First-principles data

Task: estimate the r2SCAN result for a Ga atom (bonded to 4 O; 3.21 Å from the defect) at an O vacancy holding one H (charge -1; as H on metal; the missing O was bonded to 1 In, 1 Ga and 1 Zn; nearest metals Ga at 1.6 Å, Zn at 1.7 Å, In at 2.5 Å, Zn at 3.2 Å and Ga at 3.2 Å) in In-Ga-Zn oxide (amorphous, 1:2:1 metal atomic ratio) (remark: such values missed their lab check; a learned potential made the glass; metals trap two of the electrons, and in HSE06 such forms are almost never as stable as charge +1).
Answer: nuclear quadrupole coupling constant C_Q of ⁷¹Ga 8.8 MHz and ηQ 0.88

Task: estimate the r²SCAN+rVV10 result for a shorted capacitor of wurtzite AlN (0001) between O-ended RuO2(101) electrodes (8 cation planes thick, rutile RuO2 strained to fit the film, single domain, polarized from bottom to top, with one N vacancy in the outermost layer at the bottom interface, one per 50 Å², neutral cell, planes counted from the interface that the polarization points away from) (remark: not checked against measurements; an electrode reconstructed; the defect may be spread over several sites).
Answer: band shift ΔE in cation layer 7 (defective minus pristine, Fermi levels aligned) -0.04 eV and band shift ΔE in cation layer 8 (defective minus pristine, Fermi levels aligned) -0.01 eV

Task: estimate the RPBE//rev-vdW-DF2 result for the reaction CH3CHCH2N(CH3)CH3* → CH3CHCH2* + N(CH3)2* on Al-terminated Ni2Al3(10-11).
Answer: ETS − EIS, with the adsorbed reactant as initial state 1.11 eV

Task: estimate the rev-vdW-DF2 result for NO on P's site in free-standing monolayer phosphorene (remark: such values missed their lab check).
Answer: E(0/−) - E_VBM 1.48 eV, E_CBM - E(0/−) -0.70 eV and defect level ε(0/-1) with respect to the vacuum level -3.68 eV

Task: estimate the r²SCAN+rVV10 result for wurtzite Al0.75Sc0.25N co-doped with Hf on 2.08% of cation sites and C on 2.08% of anion sites (stress-free, one quasi-random Al35Sc12HfCN47 cell, uniform polarization reversal through the layered hexagonal structure) (remark: not checked against measurements).
Answer: barrier height for polarization switching 109.9 meV per formula unit, end-point energy difference of the switching path (final minus initial) at fixed dopant arrangement 2.5 meV per formula unit and Ps along c (ΔP/2) 113.9 μC/cm²

Q: What does r2SCAN give for an In atom (bonded to 6 O; 3.39 Å from the defect) at an O vacancy holding one H (charge +1; as H on metal; the missing O was bonded to 1 In and 2 Ga; nearest metals Ga at 1.7 Å, In at 2.0 Å, Ga at 2.6 Å, Ga at 3.3 Å and In at 3.4 Å) in amorphous indium gallium oxide with an atomic In:Ga ratio of 1:2 (remark: not checked against measurements; a learned potential made the glass; without the cell's charged background, about 0.2 eV higher per unit of positive charge; with the core hole its sign may differ)?
A: The initial-state In 1s core-level shift (CLS) from the mean In binding energy in the defect-free film is -0.12 eV and the change in the atom's initial-state In 1s binding energy on introducing the defect is -0.08 eV.

Q: What does rev-vdW-DF2 give for CH3CH* → CH3C* + H* on the Al-terminated NiAl(100) surface (remark: not checked against measurements)?
A: The energy change of the surface reaction, each species adsorbed on its own is 0.08 eV.

Q: What does HSE06 ΔSCF on r²SCAN+rVV10 geometries give for a Nb atom (bonded to 5 Cl, and to 3 O of the surface) of intact adsorbed NbCl5 on bare, unpassivated (0001) surface of the α polymorph of Al2O3 (coverage 0.73 per nm²) (remark: its lab check passed, but had no case like this; its calibration, in a metal, may not carry over; at best metastable, as a reacted form is lower; less sure, as electrons probably drifted into a level that the hole pulls down; less sure for a transition metal in a compound)?
A: The BE(Nb 3d5/2) relative to E_vac of the surface prior to adsorption (single-line experimental calibration) is 213.20 eV.

Q: What does r²SCAN+rVV10 give for a loss peak (mostly the O-H stretch of OH bonded to Si) in the infrared difference spectrum (after less before, reacting groups only, field normal to the surface, 20 cm-1 line width) of the step O-H* + HfCl4 → O-HfCl3* + HCl on α-cristobalite SiO2(101) surface with 2.4 trimethylsiloxy and 2.4 OH groups per nm² (1.6 nm² cell) (remark: such values missed their lab check in r2SCAN+rVV10; one of several forms of this termination; the product may have lower forms)?
A: The wave number (harmonic) is 3786 cm-1.

Q: What does DD-r²SCAN give for the point defect Ni_Al in rhombohedral perovskite LaAlO3 (net spin 1 μB at charge 0 and 2 μB at charge -1) (remark: from an extrapolated curve; such barriers missed their lab check, and real ones can be far lower)?
A: The classical barrier to hole trapping by the defect in charge state -1, from configuration-coordinate curves is 0.10 eV.

Q: What does r²SCAN on HSE06 geometries give for the Vac_N-Be_Ga associate in wurtzite GaN (#186) (charge +1, spin 1/2, about C3v symmetry, nucleus: N with 4 Ga at 1.91 to 1.97 Å, 1.91 Å from the atom with the most spin, mean of 3 alike) (remark: this charge is never the stable one)?
A: The ¹⁴N NQCC is 0.61 MHz and the N↑ − N↓ in the atom's Voronoi cell is 0.040 electrons.

Task: estimate the DD-r²SCAN + one-dimensional multiphonon theory with HSE06 coupling result for the F_i-Mg_Si associate in 4H-SiC (#186) (on the hexagonal site of Si, net spin 1 μB at charge -2 and 0 μB at charge -3) (remark: one charge is never the lowest (negative U); the pair isn't bound at some charges; from an extrapolated curve; other routes probably dominate; such values missed their lab check badly, and real capture can be far faster).
Answer: direct MPE hole capture cross section at room temperature (initial charge -3) 4.9e-21 cm²

Q: What does PBEsol at r²SCAN's lattice give for the Mg_C-B_C associate in diamond (C) (charge -1, C3v symmetry, local vibrational mode: the only one, 2-fold degenerate)?
A: The wave number within the harmonic approximation is 1386 cm-1.

Task: estimate the PBEsol ΔSCF on r²SCAN+rVV10 geometries result for a C atom (in C7H10Pt; bonded to H, 2 C and Pt) of reacted Pt(MeCp)Me3 (split into C7H10Pt (on Co) and 2 × CH3 (on Co)) on pristine Co(0001) (coverage 1.19 per nm²) (remark: not checked against measurements; other products may be lower).
Answer: core-level C 1s binding-energy shift (relative to C bonded to H, 2 C and Pt in gaseous Pt(MeCp)Me3, C-C 1.43 Å, C-Pt 2.33 Å, after adding the adsorbate-free surface's work function) -0.71 eV

Task: estimate the optB88-vdW//rev-vdW-DF2 result for Mo((CH3)3CN)2Cl2 adsorbed on Mo(110) precovered with 11.4 Si per nm² (1.75 nm² cell) (remark: the same calculation in rev-vdW-DF2 missed its lab check on clean surfaces; the surface itself rearranges; an adsorbed state may be short-lived).
Answer: adsorption energy E_ads (negative = bound) -2.55 eV

Q: What does B3LYP-D4/C-PCM give for aqueous Si-O scission with F⁻ as the etching species (Si(OH)2F-OSiH3 cluster for SiO2) (2 further explicit waters, etchant at 1 mol/L, associative path) (remark: this method missed its lab check)?
A: The Gibbs free energy at 25 °C of the upper point relative to the lower point (points taken from the ωB97M-V barrier) is 50.4 kJ/mol.

Q: What does HISS + transition-state theory with r²SCAN prefactors give for interstitial H in amorphous In-Zn oxide (In:Zn = 1:5) (mean over sites) (remark: a learned potential made the glass; not checked against measurements; in r2SCAN it would probably ionise first at some sites; a larger cell would probably lower r2SCAN's barrier at some sites)?
A: The log10 of the hop rate (s⁻¹) for the lowest-barrier H jump between metal atoms, charge state -1, 100 °C is -1.0.

Task: estimate the PBEsol ΔSCF on r²SCAN+rVV10 geometries result for an S atom (bonded to C, and to Ru of the surface) of intact adsorbed COS on pristine Ru(0001) (coverage 0.99 per nm²) (remark: not checked against measurements; at best metastable, as a reacted form is lower).
Answer: S 2p3/2 binding energy shift relative to S bonded to C in gas-phase COS (work function of the adsorbate-free surface added) -1.99 eV

Task: estimate the DD-RSH-CAM result for the point defect Pd_i in Al2SbAs (#115) (an ordered alloy) (remark: a lower state may be missing; unreliable, as a larger cell changes the relaxation energy greatly; this method missed its lab check on levels).
Answer: dFC (electron capture, initial charge state +1) 0.18 eV and average phonon energy for electron capture in charge state +1 27 meV

Q: What does r2SCAN give for diamond (Fd-3m) with Bi_C defects at a concentration of 5.5×10²¹ cm⁻³ (site fraction 3.12%) (periodic array of neutral dopants, at the undoped r2SCAN lattice, no spin-orbit coupling) (remark: not checked against measurements; its carriers are neither clearly free nor bound)?
A: The mean energy of the Bi s level in the conduction band (above the valence band edge) is 4.00 eV, the bottom of the Bi s level in the conduction band (above the valence band edge) is 3.56 eV, the top of the Bi s level in the conduction band (above the valence band edge) is 4.36 eV, the filling of the Bi s level in the conduction band is 27 % and the share on Bi of the Bi s level in the conduction band is 35 %.

Task: estimate the r²SCAN+rVV10 result for a 3-atom Sb cluster on hydroxylated monoclinic HfO2(-111), with 2.3 terminal OH and 2.3 bridging OH per nm² (lowest heaped or upright form).
Answer: smallest Sb-Sb separation within the cluster 2.75 angstrom, d_min to surface O 2.15 angstrom, cluster charge by Bader (QTAIM) partitioning 0.10 e, sum of the Hirshfeld spin moments of the cluster atoms 0.9 μB and cluster/support interaction energy with the isolated cluster kept at its adsorbed geometry (positive for attraction) 1.40 eV

Q: What does HSE06-D3(BJ)//r²SCAN+rVV10 with a ωB97M-V cluster correction give for the etch step (*Ge)(*GeH)GeF2 + H2O(g) → (*Ge)GeF2(OH) + *GeH2 (H2O breaking the Ge-Ge chain bond; once the site has reacted with 1 HF) on Ge(110), with one H on each top Ge atom (1.36 nm² cell) (remark: not checked against measurements)?
A: The adsorption energy E_ads before reaction (negative = exothermic) is -0.30 eV and the energy change on forming the product from the separated reactants is 0.34 eV.

Q: What does transition-state theory on RPBE with PBEsol's prefactor give for an isolated Au adatom at the B-type step (triangular microfacet) on Pd(111) (remark: the same calculation in r2SCAN+rVV10 missed its lab check on barriers; the slab's magnetism may be an artefact)?
A: The hopping rate per path for step descent at 25 °C is 850000 s⁻¹, the hopping rate per path for step descent at 100 °C is 1.5e+07 s⁻¹, the hopping rate per path for step descent at 250 °C is 4.1e+08 s⁻¹ and the hopping rate per path for step descent at 400 °C is 2.5e+09 s⁻¹.

Q: What does BEEF-vdW on rescaled rev-vdW-DF2 geometries give for H in place of one Mo atom 4.6 Å below the Mo/Si-terminated tetragonal MoSi2(110) surface (H sits at the side of the vacancy, whose formation is included) (remark: the same calculation in rev-vdW-DF2 missed its lab check on pure metals)?
A: The E_sub(H_Mo), references ½ H2 gas and solid Mo is 4.54 eV.